First-principles data

r2SCAN shifted to the HSE06 gap + spin-orbit coupling predicts that K₂SrPa₂O₇ (I4/mmm) has a long-wavelength refractive index of 1.83, an electronic contribution to the dielectric constant of 3.33, a n at 589 nm of 1.86, an optical birefringence (λ → ∞) of 0.054, an optical anisotropy Δn (589 nm) of 0.055 and a reciprocal dispersive power of 40.
r2SCAN shifted to the HSE06 gap gives La2ZnHfO6 (R-3) a long-wavelength refractive index of 2.04, an electronic contribution to the dielectric constant of 4.15, a n at 589 nm of 2.07, an optical birefringence (λ → ∞) of 0.083, an optical anisotropy Δn (589 nm) of 0.087 and a reciprocal dispersive power of 46.
r2SCAN+rVV10 shifted to the HSE06 gap gives Sr₂GeSe₄ (P2₁/m) a long-wavelength refractive index of 2.39, an electronic contribution to the dielectric constant of 5.69, a n at 589 nm of 2.56, an optical birefringence (λ → ∞) of 0.033, an optical anisotropy Δn (589 nm) of 0.071 and a threshold energy for direct absorption of 1 per micrometer of 2.37 eV.
r2SCAN shifted to the HSE06 gap predicts that LiScNiSn (F4̄3m) has a long-wavelength refractive index of 4.44, an electronic contribution to the dielectric constant of 19.7, a n at 589 nm of 4.87, a threshold energy for direct absorption of 1 per micrometer of 1.13 eV, a theoretical offset of the absorption onset above the band gap of 0.52 eV and a threshold energy for direct absorption of 10 per micrometer of 1.17 eV.